Calculated properties

Ge–Si₀.₅₃₁₂₅Ge₀.₃₄₃₇₅Sn₀.₁₂₅ heterointerface, (001) orientation, at the in-plane lattice constant of Ge by HSE06 with spin–orbit coupling → conduction band step from the first layer to the second layer -0.125 eV, calculated energy gap of the second layer 0.850 eV
GdOsRhSi₂ (space group I-4m2), 189Os Mössbauer spectrum by DFT (r2SCAN) → Os isomer shift relative to a ¹⁸⁹Ir source 0.07 mm/s, quadrupole coupling eQV_zz at the Os site 3.54 mm/s, electric field gradient Vzz at Os 4.96 ×10²¹ V/m², EFG asymmetry (Os) 0.00
PtAuSn₂ (space group Pmmn) by DFT (r2SCAN) → electric field gradient Vzz at Pt 13.8 ×10²¹ V/m², EFG asymmetry (Pt) 0.42, electric field gradient Vzz at Au 31.2 ×10²¹ V/m², EFG asymmetry (Au) 0.33, Au quadrupolar coupling constant CQ (absolute value) 413 MHz, max. NQR freq. (Au) 210 MHz
Ce₂H₄Se (space group R-3m) by DFT (r2SCAN) → 11 component of the elastic stiffness tensor in Voigt notation 157 GPa, 12 component of the elastic stiffness tensor in Voigt notation 40.2 GPa, 13 component of the elastic stiffness tensor in Voigt notation 28.3 GPa, 33 component of the elastic stiffness tensor in Voigt notation 142 GPa, 44 component of the elastic stiffness tensor in Voigt notation 35.1 GPa, 14 component of the elastic stiffness tensor in Voigt notation 2.9 GPa
RbF₂ (space group I4/mmm) by r2SCAN shifted to the HSE06 gap → Abbe number Vd 28
La6PaO12 (space group R-3) by DFT (r2SCAN) → magnon stiffness 752 meV Å², exchange constant A 0.94 pJ/m
Rb₃OsCl₈ (space group P6₃mc), 189Os Mössbauer spectrum by r2SCAN+rVV10 → quadrupole coupling eQV_zz at the Os site -3.84 mm/s, electric field gradient Vzz at Os -5.39 ×10²¹ V/m², EFG asymmetry (Os) 0.00
Tl2Au2UTe4 (space group C2/m), 197Au Mössbauer spectrum by r2SCAN+rVV10 → Au quadrupole splitting 0.65 mm/s, electric field gradient Vzz at Au 6.06 ×10²¹ V/m², EFG asymmetry (Au) 0.16
MnCoB (space group Pmma) by r2SCAN with spin–orbit coupling → anisotropy constant K 0.35 MJ/m³, E_MCA 0.031 meV per magnetic atom, μ₀H_a 0.54 T, magnetic hardness parameter κ 0.40, theoretical (BH)_max 478 kJ/m³
Hg₂MoF₅ (space group C2/m) by r2SCAN+U → electric field gradient Vzz at Hg -16.3 ×10²¹ V/m², EFG asymmetry (Hg) 0.59, Hg quadrupolar coupling constant CQ (absolute value) 153 MHz, max. NQR freq. (Hg) 80.8 MHz, electric field gradient Vzz at Mo -2.67 ×10²¹ V/m², EFG asymmetry (Mo) 0.66
CoIn5 (space group I4/mcm) by DFT (r2SCAN) → ΔE_hull 65 meV per atom
Nb2CrFe (space group P4/mmm) by r2SCAN with spin–orbit coupling → anisotropy constant K 0.24 MJ/m³, E_MCA 0.044 meV per magnetic atom, μ₀H_a 2.5 T, magnetic hardness parameter κ 2.26, theoretical (BH)_max 12 kJ/m³
Ti₂Pt₂InSb (space group I-42d), valence-band holes by HSE06 with spin–orbit coupling → Seebeck coefficient (1e+18 cm⁻³ doping, 300 K) 635 uV/K, Seebeck coefficient (1e+19 cm⁻³ doping, 300 K) 437 uV/K, Seebeck coefficient (1e+20 cm⁻³ doping, 300 K) 245 uV/K, Seebeck coefficient (1e+21 cm⁻³ doping, 300 K) 86 uV/K
Ca₇IrN₆ (space group Ibam), 193Ir Mössbauer spectrum by DFT (r2SCAN) → Ir quadrupole splitting 4.69 mm/s, electric field gradient Vzz at Ir 30.3 ×10²¹ V/m², EFG asymmetry (Ir) 0.15
Sr2AuN (space group Cmcm), neutral Sr vacancy, site 4c at 0 0.29 0.25, Sr-rich by DFT (r2SCAN) → formation energy before relaxation 4.92 eV
BaCl₄ (space group P-1) by r2SCAN+rVV10 shifted to the HSE06 gap → calculated excess of the optical onset over the energy gap 0.15 eV